At the DFT-PBEsol level, Ni3Sn2Bi2 (space group Cm) shows a near-Fermi-level density of states (DOS, window half-width ≈ 0.2 eV) of 0.448 states/eV per atom.
At the r2SCAN+D3(BJ) level, Sn2PbSi (space group R3m) (-2% uniaxial strain along [0001]) shows a near-Fermi-level density of states (DOS, window half-width ≈ 0.2 eV) of 0.086 states/eV per atom.
At the DFT-r2SCAN level, 4H-Ag (space group P63/mmc) (+1.2% biaxial strain in the (0001) plane) shows a near-Fermi-level density of states (DOS, window half-width ≈ 0.2 eV) of 0.260 states/eV per atom and a Fermi-surface average of v_F of 14.19 10⁵ m/s.
At the DFT (LDA) level, RbCu4S3 (space group P4/mmm) (+5.4% shear strain between [110] and [001]) shows a near-Fermi-level density of states (DOS, window half-width ≈ 0.2 eV) of 0.504 states/eV per atom.
According to DFT-PBEsol, Cd7Sn (space group P4/mmm) (+3% shear strain between [001] and [100]) has a near-Fermi-level density of states (DOS, window half-width ≈ 0.2 eV) of 0.358 states/eV per atom and a shear stress of -0.232 GPa.
According to DFT (LDA), ordered Sn0.125Si0.375Ge0.5 (space group P3m1) has a near-Fermi-level density of states (DOS, window half-width ≈ 0.2 eV) of 0.106 states/eV per atom.
According to DFT-PBEsol, Fe2Pt3Ni3 (space group P4mm) (+0.75% biaxial strain in the (001) plane) has a near-Fermi-level density of states (DOS, window half-width ≈ 0.2 eV) of 0.929 states/eV per atom, a spin polarization around the Fermi energy of -54.79 %, a highest spin magnetic moment among all atomic sites of 3.039 Bohr magnetons, an E_strained − E_unstrained of 1.219 meV atom⁻¹ and an average in-plane stress (σ_xx + σ_yy)/2 (tensile > 0) of 2.089 GPa.
According to DFT-PBEsol, RhPd (space group R-3m) (+2.25% biaxial strain in the (0001) plane, other dimensions held) has a near-Fermi-level density of states (DOS, window half-width ≈ 0.2 eV) of 1.771 states/eV per atom, a Fermi-surface average of v_F of 3.167 10⁵ m/s and an average in-plane stress (σ_xx + σ_yy)/2 (tensile > 0) of 11.30 GPa.
According to DFT-PBE, Pt (space group Fm-3m) (at 16 GPa) has a near-Fermi-level density of states (DOS, window half-width ≈ 0.2 eV) of 1.701 states/eV per atom and a Fermi-surface average of v_F of 4.493 10⁵ m/s.
At the DFT (LDA) level, SnTaMoSe6 (space group P3m1) shows a near-Fermi-level density of states (DOS, window half-width ≈ 0.2 eV) of 0.400 states/eV per atom.
At the DFT (LDA) level, Sr2Hg4TlIn (space group R-3m) (-2.4% uniaxial strain along [0001]) shows a near-Fermi-level density of states (DOS, window half-width ≈ 0.2 eV) of 0.469 states/eV per atom.
At the PBE+D4 level, InGaAs2 (space group R-3m) (+0.8% biaxial strain in the (0001) plane) shows a near-Fermi-level density of states (DOS, window half-width ≈ 0.2 eV) of 0.539 states/eV per atom, a Fermi-surface average of v_F of 7.811 10⁵ m/s, an E_strained − E_unstrained of 0.585 meV atom⁻¹ and an average in-plane stress (σ_xx + σ_yy)/2 (tensile > 0) of 0.521 GPa.
At the DFT-PBEsol level, a nanosheet of TaNb2S6 shows a near-Fermi-level density of states (DOS, window half-width ≈ 0.2 eV) of 0.503 states/eV per atom.
According to WC, HfTaB2 (space group P4/mmm) (on the lattice of HfTaC2) has a near-Fermi-level density of states (DOS, window half-width ≈ 0.2 eV) of 0.284 states/eV per atom and a Fermi-surface average of v_F of 8.272 10⁵ m/s.
According to revPBE, Fe7Co (space group Pmmm) (remark: doubtful) has a near-Fermi-level density of states (DOS, window half-width ≈ 0.2 eV) of 1.179 states/eV per atom, a spin polarization around the Fermi energy of -0.04 % and a highest spin magnetic moment among all atomic sites of 1.909 Bohr magnetons.
At the optB88-vdW level, LaYPt4Si4 (space group Cmmm) (+1% uniaxial strain along [100]) shows a near-Fermi-level density of states (DOS, window half-width ≈ 0.2 eV) of 0.355 states/eV per atom.
According to rSCAN, La2HgPbSi2 (space group Imm2) has a near-Fermi-level density of states (DOS, window half-width ≈ 0.2 eV) of 0.346 states/eV per atom.
According to rVV10, Cd4As2Se (space group P-6m2) has a near-Fermi-level density of states (DOS, window half-width ≈ 0.2 eV) of 0.096 states/eV per atom.
At the TPSS level, Sn2GeSi2 (space group R3m) shows a near-Fermi-level density of states (DOS, window half-width ≈ 0.2 eV) of 0.209 states/eV per atom.
According to DFT-r2SCAN, a sheet of HfSTe (on the lattice of MoSTe) has a near-Fermi-level density of states (DOS, window half-width ≈ 0.2 eV) of 1.009 states/eV per atom.
At the DFT-PBEsol level, Ag2Ni3 (space group R-3m) (remark: doubtful) shows a near-Fermi-level density of states (DOS, window half-width ≈ 0.2 eV) of 1.217 states/eV per atom and a highest spin magnetic moment among all atomic sites of 0.662 Bohr magnetons.
According to LAK, WReS3Te (space group P3m1) has a near-Fermi-level density of states (DOS, window half-width ≈ 0.2 eV) of 0.237 states/eV per atom, a spin polarization around the Fermi energy of 75.00 % and a highest spin magnetic moment among all atomic sites of 1.019 Bohr magnetons.
According to DFT-PBE, Ag4CuAl5 (space group P-6m2) (at 4.5 GPa) has a near-Fermi-level density of states (DOS, window half-width ≈ 0.2 eV) of 0.246 states/eV per atom.
At the AM05 level, YPt2Sn2 (space group I4/mmm) shows a near-Fermi-level density of states (DOS, window half-width ≈ 0.2 eV) of 0.517 states/eV per atom.